DFT results

At the hybrid DFT (HSE06) level, Ca2SeI2 in R-3m shows a computed VBM–CBM gap of 3.75 eV.

At the hybrid DFT (HSE06) level, Gd5As2O10F in No. 1 shows a computed smallest direct gap of 5.06 eV.